crystal & space group & system & functional & remark & result \\
\hline
rock-salt MgO & - & Mg vacancy defect complexed with substitutional Sc on the Mg site, in its lowest form at each charge & HSE06 & the supercell may bias an open shell's anisotropy; not checked against measurements & (dE_f/dε_∥)_min over orientations, (001) biaxial strain, tension positive, q = +1, E$_{F}$ = E$_{VBM}$ -84 meV/%; maximum dE_f/dε over defect orientations for biaxial tensile strain in the (001) plane, q = +1, E$_{F}$ at the VBM -64 meV/%; minimum ∂E$_{form}$/∂ε over orientations, uniaxial tension along [110] with lateral relaxation, charge state +1, Fermi level at E$_{v}$ -40 meV/%; formation energy change per unit tensile strain under [110] uniaxial stress, highest value over orientations, q = +1, E$_{F}$ at the valence band maximum -25 meV/% \\
monoclinic HfO$_{2}$ & P2$_{1}$/c, No. 14 & substitutional Sn on the Hf site complexed with substitutional La on the Hf site, in its lowest form at each charge & r2SCAN & the supercell may bias an open shell's anisotropy; not checked against measurements & slope of the defect formation energy versus biaxial strain in the (001) plane (tensile positive) for charge state 0 -207 meV/%; ∂E$_{form}$/∂ε for [100] uniaxial loading with free lateral relaxation, tensile strain positive, charge 0 -64 meV/% \\
zircon-type ZrSiO$_{4}$ & - & H in an interstitial position complexed with substitutional La on the Zr site, in its lowest form at each charge & HSE06 & the supercell may bias an open shell's anisotropy; not checked against measurements & linear strain dependence of the formation energy under in-plane biaxial tension on (001), defect charge +2, Fermi level pinned at the valence band edge -261 meV/%; minimum ∂E$_{form}$/∂ε over orientations, uniaxial tension along [100] with lateral relaxation, charge state +2, Fermi level at E$_{v}$ -143 meV/%; formation energy change per unit tensile strain under [100] uniaxial stress, highest value over orientations, q = +2, E$_{F}$ at the valence band maximum -106 meV/% \\